Calculated properties

compound  system  functional  remark  shortest Ru–Ru bond length [angstrom]  maximum Ru–Ru bond length [angstrom]  Ru–Cl bond length to the adsorbate [angstrom]  Ru–Mo bond length to the adsorbate [angstrom]
bare Ru(0001)  surface Ru atom (bonded to 9 Ru, and to Cl and Mo of the adsorbate; level with the adsorbate-free surface's top heavy atom; one of 2 alike) beside the adsorbed product of the step MoCl4* → MoCl3* + Cl* (earlier: MoCl5 dissociates at its bond to Cl), coverage 0.99 per nm²  r2SCAN+rVV10  the product may have lower forms  2.56  2.78  2.46  2.86